First-principles data

Crystal  Symmetry  System  Method  Result
Ir2Rh9Pt intermetallic  P4/mmm  -  BLYP  density of states N(E) averaged over approximately EF ± 0.4 eV 1.341 states/eV per atom
WMoS2Se2  P-6m2  Cr substituting for W (next to 6 S), 1 in 6  PBE0  calculated E_LUMO − E_HOMO 0.630 eV